DFT results

cubic LiI(100) on top of cubic ScAuSn(100) by r2SCAN+rVV10 -> work of separation W_sep 0.381 J/m², closest atomic contact across the interface 2.76 Å, interface dipole potential -0.862 eV
Pnma LaScO3(100) on Amm2 BaTiO3(010) by r2SCAN+rVV10 -> work of separation W_sep 2.75 J/m², closest atomic contact across the interface 2.02 Å, interface dipole potential -0.0412 eV